First-principles data

[hybrid DFT (HSE06)] an O vacancy with added 2 F near the interface of amorphous SiO2 on amorphous InGaZnO4, 0.8 Å into the amorphous InGaZnO4 from interface 1 (remark: one site in one model; a lower structure may be missing; not checked against measurements): interstitial-F binding energy (positive if bound) relative to 2 separate F_i 3.8 Å into amorphous SiO₂, Fermi energy at the a-InGaZnO₄ gap center = 3.60 eV, F binding energy, positive when bound, referenced to 2 separate F_i 3.8 Å into a-SiO₂, EF at the CBM of a-InGaZnO₄ = 3.60 eV